Calculated properties

tetragonal Ga2SnTe (space group #122), (110) surface, thickness t = 6.5 Å
functional: r2SCAN+SOC
remark: doubtful: it includes the strain energy of another functional's geometry
surface energy: 0.52 J/m2

tetragonal TiTa2Si2 (space group #127)
functional: HSE
mean density of states in a window of roughly ±0.2 eV centred on EF: 0.194 states/eV per atom